DFT results

| formula | space group | case | theory | remark | result |
|---|---|---|---|---|---|
| 5-layer stack of WSe2 in AbA BcB CaC AcA BaB stacking | - | stacking listed bottom to top, anions in uppercase | r2SCAN+rVV10 | not checked against measurements | average electrostatic potential at the atoms of layer 2 relative to those of layer 1 (layers numbered from the bottom) -40.2 mV; interlayer charge transfer (electrons moving from layer 1 up to layer 2) 1.34 ×10¹² cm⁻²; average electrostatic potential at the atoms of layer 3 relative to those of layer 2 (layers numbered from the bottom) -48.1 mV; interlayer charge transfer (electrons moving from layer 2 up to layer 3) 1.44 ×10¹² cm⁻²; average electrostatic potential at the atoms of layer 4 relative to those of layer 3 (layers numbered from the bottom) -0.3 mV; interlayer charge transfer (electrons moving from layer 3 up to layer 4) 0.00 ×10¹² cm⁻² |
| rutile TiO2 | P42/mnm | Ca on Ti's site | HSE06 | - | nearest-neighbour distance d_NN of Ca (neighbour: O), charge 0 2.12 Å; Ca displacement from the ideal lattice site, charge state 0 0.41 Å; nearest-neighbour distance d_NN of Ca (neighbour: O), charge -2 2.18 Å; Ca displacement from the ideal lattice site, charge state -2 0.01 Å |
| the transition state of the gas-phase oxygen transfer MoCp2 + N2O → MoOCp2 + N2 | - | singlet path | ωB97X-D3(BJ) | spin-contaminated | breaking nitrogen–oxygen bond distance 1.94 Å; Mayer bond index of the breaking N···O bond 0.39; interatomic distance R(Mo-O) of the incipient bond 1.92 Å; Mayer bond order of the incipient Mo···O bond 1.29 |
| an isolated pair of neutral Br and Ag atoms | - | lowest electronic state found, classical scattering by the repulsive part of the potential, by centre-of-mass energy | scalar-relativistic PBE0 | not checked against measurements | MTCS at 100 eV 4.57 Å²; MTCS at 300 eV 2.98 Å²; MTCS at 1000 eV 1.68 Å²; MTCS at 3000 eV 0.875 Å² |
| AlFI3 on Al-terminated Al3Ta(110) | - | - | rev-vdW-DF2 | an adsorbate has partly split; some starts fell apart, so it may be short-lived | d_min(Al–Ta), adsorbate Al to surface Ta 2.72 Å; shortest bond between an Al atom of the adsorbate and an Al atom of the surface 2.94 Å; d_min(I–Al), adsorbate I to surface Al 2.82 Å; adsorbate Al–F bond length 1.69 Å; maximum Al-I bond length within the adsorbate 3.23 Å |
| gaseous Mo(SiHCl2)Cl3 | - | - | ωB97M-V//ωB97X-D3(BJ) | the singlet is spin-contaminated, so the true gap may be twice this | singlet energy relative to the triplet 37.7 kJ mol⁻¹ |
| (100) surface of AgCl | - | reaction Ag(NMe2)* → Ag vacancy + Ag(NMe2)(g) at a top Ag atom (originally bonded to 4 Cl), surface unit cell of 1.81 nm² | rev-vdW-DF2//r2SCAN+rVV10 | not checked against measurements; includes a rearrangement of the surface; the whole slab distorted, so it may not be the real surface | etch product desorption energy 2.68 eV |
| C2 on Si-terminated Mo3Si(110) | - | - | rev-vdW-DF2 | - | sum of net atomic Bader charges over the adsorbate -2.12 e; work function shift on adsorption at 1 adsorbate per 1.35 nm² 0.03 eV; highest-frequency harmonic mode of the adsorbate 1476 cm-1 |
| low-density non-crystalline InGaZnO4 (mass density 5.53 g/cm³) | - | In atom (bonded to 5 O at 2.07 to 2.49 Å), sample 7, generated by quenching, no defect introduced | LAK on r2SCAN geometries | such values missed their lab check, which had only other elements; a learned potential made the glass | ¹¹⁵In NQCC (C_Q) 149 MHz |
| clean (100)-oriented TiN surface | - | C atom (bonded to 2 H and 2 C; one of 2 alike) of intact adsorbed BuOH, adsorbate coverage of 0.86 per nm² | PBEsol ΔSCF on r2SCAN+rVV10 geometries | not checked against measurements; the hole is probably overscreened in this small cell | core-level C 1s binding-energy shift (relative to C bonded to 2 H and 2 C in gaseous BuOH, 1.52 and 1.52 Å from its heavy neighbours, after adding the adsorbate-free surface's work function) -1.21 eV |
| θ-CuAl2 (101)[010] symmetric tilt grain boundary with Co replacing Cu | - | 1.08 solutes per nm² of boundary | LAK + Landauer transport | the same calculation in r2SCAN missed its lab check on pure metals' clean boundaries; a lower structure of the clean boundary exists; may not be converged | segregation-induced change in GB specific resistance 0.062 fΩ m²; area-normalized resistance 0.739 fΩ m²; average electron reflection coefficient 41.4 %; area-normalized Landauer conductance 0.5607 ×10¹⁵ S/m² |
| shorted capacitor of polar (Pca21) Hf0.5Zr0.5O2 (001) on W(110) and under Mo(110) | - | 8 cation planes thick, ordered alloy, bcc W and bcc Mo strained to fit the film, abrupt single-domain model, polarization counted from cubic fluorite, polarized away from the top interface, planes counted from the interface that the polarization points away from | r2SCAN+rVV10 | not checked against measurements | DOS(E_F) of cation plane 7 0.0080 per eV per cation; DOS(E_F) of cation plane 8 0.19 per eV per cation |
| electron-attachment-induced cleavage of vapor-phase S(O)H into neutral SH and the atomic oxygen anion | - | - | CCSD(T)//ωB97X-D3(BJ) | not checked against measurements | minimum energy thermochemically required for the reaction at 0 K 2.71 eV |
| splitting of chemisorbed SiBrN(CH3)2 into adsorbed SiN(CH3)2 and a bromine adatom on Si-terminated MoSi2(112) with the tetragonal structure | - | - | harmonic transition-state theory on optB88-vdW//rev-vdW-DF2 | the same calculation in rev-vdW-DF2 missed its lab check on barriers | lg(k_fwd/s⁻¹) at 200 °C 9.4; lg(k_fwd/s⁻¹) at 300 °C 9.9; lg(k_fwd/s⁻¹) at 400 °C 10.3; log10(k_rev/s⁻¹) at 300 °C, per site at unit coverages 8.4 |
| the gas-phase ion-pair formation e⁻ + GaMe(NH2) → GaMe⁺ + NH2⁻ + e⁻ | - | - | ωB97M-V//ωB97X-D3(BJ) | not checked against measurements | minimum energy thermochemically required for the reaction at 0 K 9.20 eV |
| perovskite BaTiO3:Y,Nb (1 Y_Ti + 1 Nb_Ti per 8 f.u.) | - | most stable of the configurations tested, unstressed, monoclinic Cm | r2SCAN+rVV10 | not checked against measurements | theoretical band-gap energy 2.56 eV |